Computed values

formula & space group & functional & result \\
\hline
ZnRb$_{2}$H$_{4}$ & No. 62 & r²SCAN & density 3.10 g/cm³; energy above competing phases -45 meV/atom; cohesive energy 2.08 eV/atom \\
PdRhMg$_{2}$ & No. 225 & GGA-PBEsol & density 7.16 g/cm³; states at Fermi level 0.26 per eV per atom \\